DFT results

formula  symmetry  system  method  result
α-aluminium oxide  R3̄c, #167  carbon-vacancy pair (C_Al–V_Al), q = +3, S = 5/2, approximately C1 symmetry  r2SCAN on HSE06 geometries  spin population summed over all Al atoms -0.09 electrons; spin population summed over all C atoms 0.00 electrons; spin population summed over all O atoms 5.09 electrons
AlN (aluminium nitride)  -  antisite aluminum on the nitrogen sublattice (Al_N), Q = -1, S = 1/2, point group ~Cs  PBEsol on HSE06 geometries  spin population summed over all Al atoms 0.72 electrons; spin population summed over all N atoms 0.28 electrons